Computed values

TASK predicts that cubic Li-Ir-Al compound LiIrAl₂ [Fm3̄m] (remark: not checked against measurements) has a ballistic conductance per area (across the (001) plane) of 0.885 ×10¹⁵ S/m², a ballistic conductance per area (across the (110) plane) of 0.882 ×10¹⁵ S/m², a ballistic conductance per area (across the (111) plane) of 0.874 ×10¹⁵ S/m² and a ballistic conductance per area (mean over all planes) of 0.885 ×10¹⁵ S/m².
GGA-PBEsol gives orthorhombic NbPSe [Immm] (r2SCAN-relaxed structure, a < b < c) a ballistic conductance per area (across the (111) plane) of 0.385 ×10¹⁵ S/m².